Calculated properties

Within DFT (PBEsol), Pt₄SiGe₃ (space group Pm, #6) is found to have a D(E) averaged from about 0.4 eV below to about 0.4 eV above EF of 0.264 states/eV per atom, a G_VRH of 64.05 GPa, a polycrystalline Young's modulus (Hill) of 171.0 GPa, a maximum zone-centre phonon frequency ω_max of the modelled cell of 370.0 1/cm, a mixing energy relative to PtSi and PtGe in the Pnma structure of 3.375 meV/atom and a VRH Poisson's ratio of 0.335.

Within DFT (PBEsol), Ti₃VRh₂Pt₂ (space group Fmmm, #69) (remark: not the ground state; doubtful) is found to have a D(E) averaged from about 0.4 eV below to about 0.4 eV above EF of 1.076 states/eV per atom, a G_VRH of 88.29 GPa, a polycrystalline Young's modulus (Hill) of 234.2 GPa, a maximum zone-centre phonon frequency ω_max of the modelled cell of 308.9 1/cm, a mixing energy relative to V₂RhPt and Ti₂RhPt in the P4/mmm structure of 16.71 meV/atom and a VRH Poisson's ratio of 0.327.

Within DFT-LDA, Y2Sc (space group Cmcm) (on the lattice of La2Sc) is found to have a D(E) averaged from about 0.4 eV below to about 0.4 eV above EF of 1.768 states/eV per atom.

Al₃SnCu₂ (space group Fmm2, #42) was studied in DFT (PBEsol), where its D(E) averaged from about 0.4 eV below to about 0.4 eV above EF equals 0.276 states/eV per atom, its G_VRH equals 52.97 GPa, its polycrystalline Young's modulus (Hill) equals 135.3 GPa, its maximum zone-centre phonon frequency ω_max of the modelled cell equals 279.5 1/cm, its mixing energy relative to Al₂Cu and Sn₂Cu in the I4/mcm structure equals 38.58 meV/atom and its VRH Poisson's ratio equals 0.277.

Within vdW-DF2, Ba₂ScAsS₅O (space group I4mm, #107) is found to have a D(E) averaged from about 0.4 eV below to about 0.4 eV above EF of 0.706 states/eV per atom.

Within DFT (PBEsol), Rh₃Pd₃Zn₃In₂Ga (space group Cmm2, #35) is found to have a D(E) averaged from about 0.4 eV below to about 0.4 eV above EF of 0.352 states/eV per atom and a maximum zone-centre phonon frequency ω_max of the modelled cell of 228.7 1/cm.

In4Al3N2Sb5 (space group R3m) was studied in r2SCAN meta-GGA, where its D(E) averaged from about 0.4 eV below to about 0.4 eV above EF equals 0.178 states/eV per atom.

Within DFT (PBEsol), BaZn₂AgGa (space group I4mm, #107) is found to have a D(E) averaged from about 0.4 eV below to about 0.4 eV above EF of 0.531 states/eV per atom, a G_VRH of 13.30 GPa, a polycrystalline Young's modulus (Hill) of 36.94 GPa, a single-crystal elastic constant C11 of 100.5 GPa, a single-crystal elastic constant C12 of 15.72 GPa and a single-crystal elastic constant C13 of 48.27 GPa.

Pt₅Se₆Te₄ (space group P3m1, #156) (uniaxial ε_[11-20] = +2.25%, ε⊥ = 0) was studied in rVV10, where its D(E) averaged from about 0.4 eV below to about 0.4 eV above EF equals 0.377 states/eV per atom, its strain energy equals 5.334 meV/atom and its σ (uniaxial, tension positive) equals 3.173 GPa.

Ti₃AlC (space group Pm-3m, #221) was studied in DFT (PBEsol), where its D(E) averaged from about 0.4 eV below to about 0.4 eV above EF equals 0.655 states/eV per atom.

Au₂Ge₂BiSb (space group Pm, #6) was studied in r2SCAN meta-GGA, where its D(E) averaged from about 0.4 eV below to about 0.4 eV above EF equals 0.448 states/eV per atom, its maximum zone-centre phonon frequency ω_max of the modelled cell equals 150.2 1/cm and its mixing energy relative to AuGeBi and AuGeSb in the P3m1 structure equals 4.898 meV/atom.

WCdAl₂ (space group I4/mmm, #139) was studied in r²SCAN+SOC, where its D(E) averaged from about 0.4 eV below to about 0.4 eV above EF equals 0.125 states/eV per atom.

Within DFT (PBEsol), TaVNbRu (space group Imma) is found to have a D(E) averaged from about 0.4 eV below to about 0.4 eV above EF of 0.650 states/eV per atom, a G_VRH of 98.76 GPa, a polycrystalline Young's modulus (Hill) of 259.6 GPa, a maximum zone-centre phonon frequency ω_max of the modelled cell of 287.4 1/cm, a mixing energy relative to Ta₂NbRu and V₂NbRu in the P4/mmm structure of 42.26 meV/atom and a VRH Poisson's ratio of 0.314.

L12 TiAl3 (space group Pm-3m) was studied in DFT (PBEsol), where its D(E) averaged from about 0.4 eV below to about 0.4 eV above EF equals 0.567 states/eV per atom, its G_VRH equals 73.86 GPa, its polycrystalline Young's modulus (Hill) equals 181.6 GPa, its single-crystal elastic constant C11 equals 195.7 GPa, its single-crystal elastic constant C12 equals 69.99 GPa and its single-crystal elastic constant C44 equals 82.26 GPa. In experiments on TiAl3 (tI8, I4/mmm), the shear modulus is 93 GPa (polycrystal, average of single-crystal constants). In experiments on TiAl3 (I4/mmm), the Young's modulus is 215 GPa.

Within OFR2, TiTa₂Nb₃N₆ (space group P3m1, #156) is found to have a D(E) averaged from about 0.4 eV below to about 0.4 eV above EF of 0.296 states/eV per atom.

Within r2SCAN meta-GGA, La3Y2LuSb3P3 (space group Cm) is found to have a D(E) averaged from about 0.4 eV below to about 0.4 eV above EF of 0.141 states/eV per atom.

NbV₂Al (space group I4/mmm, #139) was studied in HSE06 hybrid DFT, where its D(E) averaged from about 0.4 eV below to about 0.4 eV above EF equals 0.514 states/eV per atom, its maximum zone-centre phonon frequency ω_max of the modelled cell equals 359.6 1/cm and its mixing energy relative to V₃Al and Nb₃Al in the P4/mmm structure equals 50.58 meV/atom.

Within LAK, LaRhGe₃ (space group Fmm2, #42) is found to have a D(E) averaged from about 0.4 eV below to about 0.4 eV above EF of 0.300 states/eV per atom.

Within SOGGA, In₂Sn₂BiSb (space group P-4m2, #115) is found to have a D(E) averaged from about 0.4 eV below to about 0.4 eV above EF of 0.473 states/eV per atom.

Within DFT (PBEsol), MgY₂Al (space group Immm, #71) is found to have a D(E) averaged from about 0.4 eV below to about 0.4 eV above EF of 0.625 states/eV per atom.

Within N12, WTiZrSnS₈ (space group P-1, #2) is found to have a D(E) averaged from about 0.4 eV below to about 0.4 eV above EF of 0.349 states/eV per atom.

Within EV93, Zr4Ti2O3 (space group C2/m) is found to have a D(E) averaged from about 0.4 eV below to about 0.4 eV above EF of 0.387 states/eV per atom.

ZrNb2N3 (space group P4/nmm) was studied in HSE06 hybrid DFT, where its D(E) averaged from about 0.4 eV below to about 0.4 eV above EF equals 0.319 states/eV per atom.

Within r²SCAN+rVV10, Ta₂Mo₂S₇Se (space group P3m1, #156) is found to have a D(E) averaged from about 0.4 eV below to about 0.4 eV above EF of 0.463 states/eV per atom.

LaYSc₂Au₄Ga₄ (space group C2/m, #12) was studied in HSE06 hybrid DFT, where its D(E) averaged from about 0.4 eV below to about 0.4 eV above EF equals 0.343 states/eV per atom and its mixing energy relative to YScAu₂Ga₂ and LaScAu₂Ga₂ in the P-3m1 structure equals 9.544 meV/atom.

Ta₂CSeTe (space group Cm, #8) was studied in DFT-LDA, where its D(E) averaged from about 0.4 eV below to about 0.4 eV above EF equals 0.210 states/eV per atom.

Within HSE12s, AgPd (space group P4/nmm, #129) (4:4 superlattice) is found to have a D(E) averaged from about 0.4 eV below to about 0.4 eV above EF of 0.652 states/eV per atom.

Ga₂Al₅As₅Bi₂ (space group R3m, #160) was studied in vdW-DF-cx, where its D(E) averaged from about 0.4 eV below to about 0.4 eV above EF equals 0.088 states/eV per atom.

Within r2SCAN meta-GGA, Sc₃CoAl₄ (space group Im-3m, #229) is found to have a D(E) averaged from about 0.4 eV below to about 0.4 eV above EF of 0.777 states/eV per atom, a spin polarisation of the electronic states near the Fermi level of -35.90 % and a highest spin moment of any atom of 1.923 Bohr magnetons.

Within r2SCAN meta-GGA, Pb6S5 (space group C2/m) (+2% biaxial strain in the (001) plane, other dimensions held) is found to have a D(E) averaged from about 0.4 eV below to about 0.4 eV above EF of 0.148 states/eV per atom, a strain energy of 6.332 meV/atom and an average in-plane normal stress (+ tensile, − compressive) of 1.778 GPa.

Within WC, Y₂Ag₃Pt₃P₂ (space group Fmm2, #42) is found to have a D(E) averaged from about 0.4 eV below to about 0.4 eV above EF of 0.413 states/eV per atom and a mixing energy relative to YPt₃P and YAg₃P in the P4mm structure of 86.45 meV/atom.

Mg₂LaYNi₄Ga₄ (space group C2/m, #12) was studied in DFT-LDA, where its D(E) averaged from about 0.4 eV below to about 0.4 eV above EF equals 0.609 states/eV per atom.